Si3N4, lattice Si atom given an initial recoil energy, beta-Si3N4 lattice, 182-atom simulation box at 0 K, recoil from a site 4-fold coordinated by N, roughly 3° off [11-20], 25° off head-on with a bonded neighbor, N atom 1.6 Å along and 0.7 Å off the launch line / r2SCAN molecular dynamics (remark: not checked against measurements; from the kinematics of one head-on collision with a free atom) / minimum incident H ion energy to transfer the threshold displacement energy (any surviving defect): 280 eV / minimum incident He ion energy to transfer the threshold displacement energy (any surviving defect): 85.6 eV / minimum incident B ion energy to transfer the threshold displacement energy (any surviving defect): 46.6 eV / minimum incident F ion energy to transfer the threshold displacement energy (any surviving defect): 38.8 eV / minimum incident Ar ion energy to transfer the threshold displacement energy (any surviving defect): 38.6 eV / minimum incident As ion energy to transfer the threshold displacement energy (any surviving defect): 47.1 eV
pair of neutral Ag and Hg atoms in vacuum, projectile: Ag, target: Hg at rest, energy: lab frame, scattering: classical, potential: repulsive part, state: lowest found / scalar-relativistic r2SCAN (remark: not checked against measurements) / Sn at 154 eV: 403 eV Å² / Sn at 461 eV: 786 eV Å² / Sn at 1538 eV: 1500 eV Å² / Sn at 4613 eV: 2540 eV Å²
amorphous SiO2 with 1.4 free OH per nm², reaction Si* + Hacnac(g) → Si(acnac)* + H* (on O) (acnac = 4-iminopent-2-en-2-olate) at a top Si atom (originally bonded to 4 O), 1.45 nm² cell / rev-vdW-DF2//r2SCAN+rVV10 (remark: not checked against measurements; a state may be metastable; one patch of a glass that a learned potential made; the site is in a strained three-membered ring; the surface is metastable, as it has a lower form) / ΔE_uptake of the ligand: -1.71 eV
initially bare α-Al2O3(0001), after replacing 0.7 O per nm² by 2 Cl each, 1.37 nm² cell / r2SCAN+rVV10 / number of broken back bonds per cell: 0.0
amorphous indium gallium zinc oxide with an atomic ratio of In:Ga:Zn = 4:1:1, In atom (bonded to 5 O; to 6 O without the defect; 2.83 Å from the defect) at an O vacancy (charge 0; the missing O was bonded to 3 In and 1 Ga; nearest metals Ga at 1.5 Å, In at 1.8 Å, In at 2.3 Å, In at 2.8 Å and In at 3.8 Å) / DFT (r2SCAN) (remark: not checked against measurements; a learned potential made the glass; with the core hole its sign may differ) / In 1s binding energy shift without final-state effects, relative to the In average in the defect-free film: 0.24 eV / initial-state In 1s core-level shift (CLS) from the same atom's binding energy in the pristine structure: -0.09 eV
V_O in amorphous In-Ga-Zn-O (In:Ga:Zn = 1:3:2 at. ratio), S6 (168-atom structural model) / DD-PBE0 + transition-state theory with r2SCAN prefactors (remark: a learned potential made the glass; not checked against measurements) / log10 defect diffusivity (cm²/s), 100 °C, EF at conduction band minimum, trapping at q = 0: -41.5 / log10 defect diffusivity (cm²/s), 200 °C, EF at conduction band minimum, trapping at q = 0: -33.2 / log10 defect diffusivity (cm²/s), 300 °C, EF at conduction band minimum, trapping at q = 0: -27.8 / log10 defect diffusivity (cm²/s), 400 °C, EF at conduction band minimum, trapping at q = 0: -23.9
aqueous-phase [Ge(C6H4O2)(OH)2(H2O)], trigonal bipyramidal, singlet, ligand bound by 2 phenolic O; ligand, in any protonation state: catecholate / ωB97M-V/SMD//B3LYP-D4 with 12 explicit outer waters / total IAO charge of the explicit outer hydration shell: 0.08 e
ferroelectric Pca2_1 Hf0.5Zr0.5O2(111) film sandwiched between Ru(0001) electrodes under short-circuit conditions, 6 cation planes thick, ordered alloy, hcp Ru strained to fit the film, abrupt single-domain model, polarization counted from cubic fluorite, with 1/2 O added and 1/2 H added for each outermost cation at its top interface, polarized away from the top interface / TASK on r2SCAN+rVV10 geometries (remark: the same calculation in HSE06 missed its lab check) / electron SBH at the interface on the tail side of the polarization vector: 2.76 eV / electron Schottky barrier height with polarization pointing toward the interface: 2.46 eV / p-type Schottky barrier with polarisation pointing away from the interface: 2.56 eV / Φp (P pointing toward the interface): 2.86 eV
gas-phase reaction Cu(dmap)2 + HF → CuF(dmap) + Hdmap, dmap: 1-dimethylamino-2-propoxo / ωB97M-V//PBE0-D3(BJ) (remark: not checked against measurements) / molar enthalpy of reaction, Δ_rH_m, at 298 K: 46.9 kJ mol⁻¹ / Gibbs free energy of reaction at 298 K and 1 bar: 25 kJ mol⁻¹ / Gibbs free energy of reaction at 500 K and 1 bar: 9 kJ mol⁻¹ / Gibbs free energy of reaction at 700 K and 1 bar: -5 kJ mol⁻¹
aqueous cleavage of the Si-Cl bond of Si(OSiH3)3-Cl (a cluster model of SiO2 with leftover Cl) by water (helped by HF), plus 3 explicit H2O, etchant conc. 1 M, proceeding directly with no adduct on a path other than the lowest found / PBE0-D3(BJ)/SMD//B3LYP-D4 (remark: this method missed its lab check) / Gibbs free energy barrier at 25 °C (largest rise from the reactants or any preceding minimum): 65.7 kJ mol⁻¹
monoclinic HfO2 (No. 14), N–N complex (N_i–N_i), charge +4, Ci symmetry, local vibrational mode: the 4th highest of 5, shared by the defect's N and N / DFT (r2SCAN) (remark: its lab check passed, but had no case like this) / harmonic frequency ω: 876 1/cm / harmonic vibrational wavenumber after double ¹⁴N → ¹⁵N substitution of the defect's two N atoms: 860 1/cm
β-Ga2O3 (C2/m) with Ce on 4.17% of the Ga sites (1.6×10²¹ cm⁻³), periodic array of neutral dopants, site beside 6 O, at the undoped r2SCAN lattice, site symmetry m, no spin-orbit coupling / TASK on r2SCAN geometries (remark: not checked against measurements; dopant states pin the Fermi level, so the carrier count is an estimate) / calculated average energy above Ev of the dopant-induced gap band in the minority-spin channel: 0.05 eV / calculated E_min − EV for the minority-spin impurity band in the band gap: 0.01 eV / calculated in-gap impurity band (IB) upper edge for minority spin (VBM = 0): 0.10 eV / minority-spin (↓) in-gap IB filling: 100 % / percentage cerium character of the dopant-induced in-gap band in the minority spin channel: 6 % / weight of the minority-spin in-gap impurity band on the neighbors of Ce: 47 %
the reaction Ir(CH2CHCHCH2)Cp(g) + 25/2 H2(g) → Ir(s) + 9 CH4(g) / optB88-vdW//rev-vdW-DF2 (remark: this method missed its lab check, putting depositions too far uphill) / ΔE_rxn (electronic): -11.40 eV / ΔG_rxn (200 °C, each gas at 1 bar): -7.40 eV / ΔG_rxn (300 °C, each gas at 1 bar): -6.96 eV / ΔG_rxn (400 °C, each gas at 1 bar): -6.48 eV
ferroelectric Pca2_1 Hf0.5Zr0.5O2(001) film sandwiched between W(110) electrodes under short-circuit conditions, bcc tungsten constrained to the film's in-plane cell, ordered alloy 8 cationic layers thick, one domain, sharp interfaces, 1/2 surplus fluorine per outer-layer cation on the top-electrode side, polarization defined against cubic fluorite and pointing to that side / LDA on r2SCAN+rVV10 geometries (remark: the same calculation in HSE06 missed its lab check) / electron SBH at the interface on the tail side of the polarization vector: 1.40 eV / electron Schottky barrier height with polarization pointing toward the interface: 1.61 eV / p-type Schottky barrier with polarisation pointing away from the interface: 2.62 eV / Φp (P pointing toward the interface): 2.41 eV
the reaction CH3NH* → CH2NH* + H* on Ni-terminated δ-Ni2Si(100) (axes b < a < c) / r2SCAN+rVV10//rev-vdW-DF2 (remark: not checked against measurements) / ΔE_rxn (species adsorbed separately): 0.49 eV
a free-standing (010) film of 7 cation layers cut from β (C2/m) Ga2O3, indexed on a 12.2 × 3.0 × 5.8 Å cell, bare / r2SCAN+rVV10 (remark: not checked against measurements; it may have no barrier to the lower form; only metastable) / ⟨dM–O⟩ for μ_2-O at the lower-E_vac surface: 1.80 angstrom / average Bader charge of 2-fold cation-coordinated oxygen at the lower-vacuum-level surface: -1.21 e / ⟨dM–O⟩ for μ_3-O at the lower-E_vac surface: 1.93 angstrom / average Bader charge of 3-fold cation-coordinated oxygen at the lower-vacuum-level surface: -1.24 e